Simulation summary

Q: What does HSE06 give for Ti incorporated on the vanadium sublattice in intermetallic VRh$_3$ (space group #221) (1 in 8)?
A: The DOS near E$_F$ (about ±0.4 eV) is 0.423 states/eV per atom.

Q: What does r2SCAN give for P substituting for N (site 2 of 3) in Nb6CN5 (space group P-6m2) (1 in 20)?
A: The DOS near E$_F$ (about ±0.4 eV) is 0.287 states/eV per atom.

Q: What does PBEsol give for a neutral Mn monovacancy in MnIn$_2$SnO$_6$ (manganese indium tin oxide) (space group #146) (40-atom cell)?
A: The DOS near E$_F$ (about ±0.4 eV) is 0.168 states/eV per atom, the spin polarisation of the electronic states near the Fermi level is 94.97 %, the M$_{tot}$ per cell is 12.97 μ_B and the max. atomic spin moment m$_s$ is 3.636 μ_B.

Q: What does GAM give for a neutral P monovacancy (site 3 of 4) in Ta$_3$NbP$_4$ (tantalum niobium phosphide) (space group #25) (32-atom cell)?
A: The DOS near E$_F$ (about ±0.4 eV) is 0.289 states/eV per atom.